We ran ωB97M-V/SMD//B3LYP-D4 on the solution-phase reaction HF + SiH(OH)2(OSiH3) → SiH3(OH) + SiHF(OH)2 (solvent: water) (non-ionized species at 1 mol·L⁻¹ in pure water, solvent not modeled explicitly) (remark: checked against only a few measurements; the continuum hydrates HF too weakly) and found that its Gibbs energy of reaction at 25 °C is -31.6 kJ/mol and its electronic energy of reaction is -24.2 kJ/mol. We ran ωB97M-V/C-PCM//B3LYP-D4 on the solution-phase reaction HF + GeH(GeH3)(SiH3)2 → GeHF(SiH3)2 + GeH4 (solvent: water) (non-ionized species at 1 mol·L⁻¹ in pure water, solvent not modeled explicitly) (remark: checked against only a few measurements) and found that its Gibbs energy of reaction at 25 °C is -10.7 kJ/mol.